| formula | symmetry | case | functional | remark | result |
|---|---|---|---|---|---|
| (110) Al3RhRu3Ti surface | P4mm, tetragonal | slab thickness = 10.6 Å | DFT-HSE06 | - | near-Fermi-level density of states (DOS, window half-width ≈ 0.2 eV) 0.382 states/eV per atom |
| Ga5Al3As2Sb6 | Pm | Se substituting for As (next to 2 Al and 2 Ga), 1 in 4 | DFT-HSE06 | - | calculated energy gap between occupied and unoccupied states 0.000 eV |
| La2RuNi3Si4 | P-4m2 | Cu substituting for Ru, 1 in 4 | MACE-MPA-0 (machine-learned potential) | - | substitution energy E_sub 0.72 eV |
| (010) Ca3SiO4Br2 surface | P-1, triclinic | slab thickness = 14.6 Å | PBEsol+D3 | - | IP 5.79 eV |
| NbRb3SeTe3 | R3m, rhombohedral | neutral vacancy on the Nb sublattice, 32-site supercell | AM05 | - | total spin magnetic moment of the cell 0.999 μ_B; max. atomic spin moment m_s 0.152 μ_B |
| Y2HfP3 | I4/mmm | (110) surface, 13.6 Å film | rev-vdW-DF2 | - | near-Fermi-level density of states (DOS, window half-width ≈ 0.2 eV) 0.276 states/eV per atom |
| Sn3Zr8SiGe4 | Cm, monoclinic | - | DFT-PBEsol | - | volume per atom 19.7 Å³/atom |
| KInSe | Cmcm | (110) surface, 11.8 Å film | DFT-r2SCAN | - | IP 4.00 eV |
| Ag4Pd5Pt | P4/mmm, tetragonal | Au substituting for Pd (site 1 of 3), 1-in-20 replacement | DFT-PBEsol | - | substitution energy E_sub -0.20 eV |
| InNb2 | I4/mmm, tetragonal | Ta substituting for Nb, 1-in-18 replacement | DFT (LDA) | doubtful: it includes the strain energy of another functional's geometry | substitution energy E_sub 0.12 eV |
| Mo4WS4Se6 | Cm, monoclinic | - | MACE-MPA-0+D3(BJ) (machine-learned potential) | - | bulk modulus B 66 GPa |
| (100) Th2NSbO surface | I-4m2, tetragonal | slab thickness = 10.0 Å | SCAN+rVV10 | doubtful: it includes the strain energy of another functional's geometry | surface formation energy 1.65 J/m2 |
| (010) CoNbAs surface | Pnma, orthorhombic | slab thickness = 3.7 Å | DFT-PBEsol | - | surface formation energy 2.03 J/m2 |
| TaNbSn4 | I4/mcm | neutral Sn vacancy, 24-atom cell | MS-PBEl | - | near-Fermi-level density of states (DOS, window half-width ≈ 0.4 eV) 0.591 states/eV per atom |
| GaCuSrSi2 | I-4m2, tetragonal | neutral Cu on the Si site, 25-atom cell, chemical potentials of the pure elements | PET-MAD-S 1.6 (machine-learned potential) | - | formation enthalpy -0.11 eV |
| Zn4YCa | Immm, orthorhombic | neutral vacancy on the Y sublattice, 24-atom cell, chemical potentials of the pure elements | DFT-r2SCAN | - | formation enthalpy 3.25 eV |